Computed values

compound, case, theory, remark, "log10 of the reactive sticking coefficient at 300 °C, neglecting site blocking by the layer"
HF* dissociation into F* and H* on CO-covered Ru(0001) (CO coverage 3.9 nm⁻²), lateral cell area: 1.02 nm², harmonic transition-state theory on r2SCAN+rVV10//rev-vdW-DF2, the same calculation in rev-vdW-DF2 missed its lab check on clean surfaces' barriers; any barrier to entering the layer is left out, -1.3
reaction cyclo[C(CCH)CHCHCHCHCH]* → cyclo[C(CCH)CCHCHCHCH]* + H* on Mo(110) precovered with 10.7 O per nm², lateral cell area: 1.12 nm², harmonic transition-state theory on r2SCAN+rVV10//rev-vdW-DF2, "the same calculation in rev-vdW-DF2 missed its lab check on clean surfaces' barriers; the layer has a lower arrangement that the search missed; the layer rearranges into a higher form than its reference, and a lower one may exist; any barrier to entering the layer is left out", 0.0